## m-HfO2, point defect Ru_i, total spin moment of 1 μB in the +1 charge state and 0 μB in the 0 charge state
HSE06 results
(+/0) defect level above the top of the valence band: 3.89 eV
(+/0) defect level below the bottom of the conduction band: 1.83 eV

## low-density amorphous InGaZnO4 (5.24 g/cm³), Ga atom (bonded to 4 O at 1.79 to 1.90 Å) (the lower in coupling of 2 such), defect-free quenched configuration #3
r2SCAN results
remark: such values missed their lab check; a learned potential made the glass; the sign means little, as η is near 1
⁷¹Ga QCC (C_Q): 13.9 MHz
electric field gradient asymmetry parameter: 0.94

## gas-phase abstraction reaction of Zn(C2H5)2 with CH3 to give Zn(CH3CH)(C2H5) and CH4
transition-state theory with Eckart tunneling on r2SCAN-D4//ωB97X-D3(BJ) results
log10 k at 100 °C (high-pressure limit, k in cm³ molecule⁻¹ s⁻¹): -15.9
log10 k at 200 °C (high-pressure limit, k in cm³ molecule⁻¹ s⁻¹): -15.3
log10 k at 300 °C (high-pressure limit, k in cm³ molecule⁻¹ s⁻¹): -14.9
log10 k at 400 °C (high-pressure limit, k in cm³ molecule⁻¹ s⁻¹): -14.5

## oxygen vacancy in a TiN(001)/m-HfO2(010)/TiN(001) electrode stack, distance to the outermost electrode plane 9.5 Å, interface 1, in HfO2 (monoclinic), coordination 4 Hf, sheet density 9.4×10¹³ cm⁻²
LAK results
remark: one site in one model; not checked against measurements
defect formation energy at the electrode Fermi level, referenced to O2 molecules: 6.69 eV
scavenging reaction energy, this site's O to an inner N site of the electrode with the N pushed interface-ward or into the interface, negative if favorable: 6.96 eV
scavenging energy for moving this site's O into an existing N vacancy in the electrode (negative = favourable): 2.25 eV
ΔE(O: this site → nearer interface), negative if favorable: 0.15 eV

## N occupying the oxygen site in amorphous 5:1:6 In-Ga-Zn oxide, on the site of a host O formerly bound to Zn (1.91 Å), Zn (1.93 Å), Zn (1.94 Å) and Zn (1.98 Å)
HSE06 results
remark: a learned potential made the glass; not checked against measurements, and a related check on crystals missed; a single hole may be bound too weakly; one site in one model
effective U parameter (correlation energy): 0.32 eV

## pseudomorphic Co film on Al(111)
r2SCAN+rVV10 results
remark: this method missed its lab check on wetting
average energy per atom to desorb the whole first monolayer as free atoms: 4.22 eV
overlayer-to-subsurface energy difference per atom, E_sub − E_surf, for the first ML capped by one substrate layer: -0.97 eV

## Si3N4 on (111)-oriented Si, N atom (bonded to 3 Si at 1.67 to 1.74 Å; 4.0 Å into the amorphous Si3N4 from the interface) in a stack
PBEsol ΔSCF on HSE06 geometries results
remark: atoms' shifts narrowly missed their lab check; one small model of the interface
ΔEB(N 1s) referenced to the average line position inside the a-Si3N4 layer: -0.41 eV
N 1s BE shift due to initial-state effects, relative to the average BE inside the a-Si3N4 layer: -0.48 eV
N 1s binding-energy shift due to final-state effects (reference: average line inside the amorphous Si3N4 film): 0.07 eV

## (10-10)-oriented AlN with one Al–OH bond per surface Al and one N–H bond per surface N, etch step *Al + *OH + HF(g) → *Al-F + H2O(g) (HF turning OH into H2O), lateral cell size: 0.93 nm²
r2SCAN+rVV10 results
remark: not checked against measurements; the surface is metastable, as it has a lower form
initial-state adsorption energy Ead (negative for binding): -0.80 eV
E_rxn (non-interacting products minus non-interacting reactants): -0.43 eV
overall reaction energy at the best site identified (reactants and products both separated): -0.43 eV
E(adsorbed products) − E(separated reactants): -0.92 eV
energy required to desorb the volatile reaction product: 0.49 eV

## W (110), bare, bis(ethylbenzene)molybdenum adsorbed on a full inhibitor layer of 3-hexyne (bound by hexyne → C6H9* + ½ H2; 3.4 per nm²), less one molecule per cell,, lateral cell area 1.48 nm², under 10 Pa of gas
transition-state theory on rev-vdW-DF2//r2SCAN+rVV10 results
remark: not checked against measurements; a structure isn't fully relaxed; with estimated vibrations
lg θeq for molecular adsorption at 250 °C, with no reactions considered: -6.5

## tetragonal (P42/nmc) phase of ZrO2 doped with Ga on 6.25% of cation sites, with 1.56% of the O sites vacant for charge compensation, in-plane lattice fixed to the polar phase's (111) plane at -2% biaxial strain, most stable orientation of this phase, one Zr30Ga2O63 special quasirandom structure
r2SCAN+rVV10 results
mean Bader charge on Ga atoms: 2.00 e
mean Bader charge on Zr atoms: 2.69 e
mean Bader charge on O atoms: -1.34 e

## gas-phase reaction Ir(EtCp)(cod) + HF → IrF(cod) + EtCpH, cod: 1,5-cyclooctadiene
transition-state theory on CCSD(T)//PBE0-D3(BJ) results
remark: not checked against measurements; the saddle lies below the separated products; the barrier from the reactants' complex may be much higher
decadic logarithm of the rate per molecule (s⁻¹) at T = 200 °C with 100 Pa of the co-reactant: -11.6
decadic logarithm of the rate per molecule (s⁻¹) at T = 300 °C with 100 Pa of the co-reactant: -8.0
decadic logarithm of the rate per molecule (s⁻¹) at T = 400 °C with 100 Pa of the co-reactant: -6.4

## gaseous Si2HCl5, name: pentachlorodisilane
ωB97M-V//ωB97X-D3(BJ) results
Cl 3p component of the MO emptied upon vertical ionization: 60 %
Si 3p component of the MO emptied upon vertical ionization: 21 %
H 1s component of the MO emptied upon vertical ionization: 7 %
Si 3s component of the MO emptied upon vertical ionization: 6 %
residual weight of the vertically ionized orbital after projecting out the occupied free-atom shells: 6 %
RMS radius of the orbital vacated by vertical ionization: 2.4 Å